At the HISS level, NaBH3 (space group P-1) shows a theoretical smallest direct gap of 6.568 eV. At the PET-MAD-S 1.6 (machine-learned potential) level, a neutral Ga vacancy (5-fold site) in Ba2Zn4Ga3Ge (space group C222) (30-atom cell, from the pure elements) shows a defect formation energy of 1.42 eV. At the HSE06 level, the (100) surface plane of SrCu$_{2}$As$_{2}$ (space group P4/nmm) (thickness t = 8.5 Å) shows a density of states within about 0.2 eV of the Fermi level of 0.395 states/eV per atom. At the HSE06 level, the (010) surface plane of TaNbMnB$_{4}$ (space group Imm2) (thickness t = 6.4 Å) (remark: doubtful: it includes the strain energy of another functional's geometry) shows a surface energy of 3.56 J/m2. At the MACE-MPA-0 (machine-learned potential) level, NiAg$_{2}$Cu$_{4}$ (space group R3m) shows a lowest optical phonon at the zone centre (negative if imaginary) of 36.10 cm⁻¹. At the HSE06 level, a neutral V$_{\mathrm{O}}$ center in Ag$_{2}$HgO$_{4}$ (space group I4$_{1}$/a) (28 atoms per supercell) shows a theoretical widest gap near the Fermi level of 0.527 eV and a theoretical gap between filled and empty levels of 0.527 eV. According to HSE06, the (100) surface of WTi2VO8 (space group Cmmm) (9.8 Å film) (remark: not the ground state) has a theoretical band gap of 0.95 eV. At the HISS level, the (001) surface of Ru2CoAl2 (space group I4/mmm) (21.1 Å film) shows a theoretical band gap of 0.00 eV. At the HSE06 level, Ba4Mg4AsP3O2 (space group Amm2) shows a volume of 22.6 Å³/atom. At the HSE06 level, the (10$\bar{1}$0) surface plane of CaCu$_{2}$Si (space group R$\bar{3}$m) (thickness t = 4.7 Å) (remark: doubtful: it includes the strain energy of another functional's geometry) shows a surface energy of 1.10 J/m2. At the LDA level, the (11$\bar{2}$0) surface plane of ordered AlAs$_{0.5}$Sb$_{0.5}$ (space group P3m1) (thickness t = 10.4 Å) (remark: doubtful: it includes the strain energy of another functional's geometry) shows a surface energy of 0.64 J/m2. According to HSE06, the (110) surface plane of BaCaZnAs$_{2}$ (space group Cmc2$_{1}$) (thickness t = 16.7 Å) has a theoretical band gap of 1.43 eV.